Fe$_6$NiPt$_5$(001) surface (Immm, no. 71), 11.2 Å thick / r2SCAN meta-GGA / net spin moment 1.84 Bohr magnetons per atom
L12 Ga$_3$Sc, Zn$_\text{Ga}$ defect, 1 in every 24 substituted / HSE06 hybrid DFT / electronic density of states near the Fermi level (within about 0.4 eV) 0.285 states/eV per atom
delafossite copper aluminum oxide (R$\bar{3}$m, no. 166), Sc$_\text{Cu}$ defect, 1 in every 16 substituted / r2SCAN meta-GGA / cell parameter a 2.849 Å / c-axis lattice parameter 17.09 Å / mean dopant-site bond length (CN = 2) 2.000 Å / ΔV$_{atom}$/V$_{atom}$ 1.135 %
InK$_2$O$_4$Tl (P2/m, no. 10), neutral V$_\text{O}$ defect (next to 2 In and 1 Tl), vs. pure elements, 32 atoms/cell / DFT (PBEsol) / formation energy E$_f$ 3.24 eV
BrCl$_5$Cs$_2$Ni (I4mm, no. 107), I$_\text{Cl}$ defect (site 1 of 2), 5% I substitution / r2SCAN meta-GGA / median energy of optical excitations 3.477 eV
AgCu$_3$Ti$_2$(11$\bar{2}$0) surface (P3m1, no. 156), 4.0 Å thick / EAM (force field) / surface energy 1.56 J m-2
PbO2 (Pnnm) / DFT (PBEsol) / cell parameter a 4.983 Å / unit cell dimension b 5.006 Å / c-axis lattice parameter 3.411 Å
S$_3$SnSr$_2$(001) surface (C2/c, no. 15), 7.9 Å thick / HSEsol (remark: doubtful: it includes the strain energy of another functional's geometry) / surface energy 0.44 J m-2
CoGeZr$_2$(110) surface (P2$_1$/m, no. 11), 9.0 Å thick / HSE06 hybrid DFT (remark: doubtful: it includes the strain energy of another functional's geometry) / surface energy 2.07 J m-2
FePtNi4 (P2/m) / PET-OMat-S (machine-learned potential) / K$_0$ 101 GPa
Cr2Ir (Fd-3m), neutral Ir vacancy, 24-atom cell, Ir-rich / DFT (PBEsol) / formation energy E$_f$ 3.87 eV
ordered Hf$_{0.25}$Ti$_{0.75}$Se$_2$ (P1, no. 1) / MS0 (remark: doubtful: it includes the strain energy of another functional's geometry) / mixing energy relative to HfSe$_2$ and TiSe$_2$ in the Pca21 structure 6.851 meV/atom